Simulation summary

[HISS] •Si≡C3 defect near the Al₂O₃/4H-SiC(0001) interface, 0.9 Å into the 4H-SiC from interface 1, the Si face, (0001), of 4H-SiC against Al2O3, total charge -1, reaction: among the atoms of Si-H + H in a bond of the channel, a step that breaks C-H, Si-H, O-Al and Al-O and forms Si-C, Si-H, O-Al, Al-O, Al-H, Al-O, O-Al and Al-H (remark: one path at one site in one model; not checked against measurements): energy of the initial state relative to the neutral dangling bond alone, H2 in the gas and an electron at the conduction edge of 4H-SiC = 1.26 eV, energy of the final state relative to the neutral dangling bond alone, H2 in the gas and an electron at the conduction edge of 4H-SiC = -1.34 eV